Computed values

VTaSi4 (P4/nmm), 2 + 2 superlattice by DFT (PBEsol) => average volume per atom 13 Å^3/atom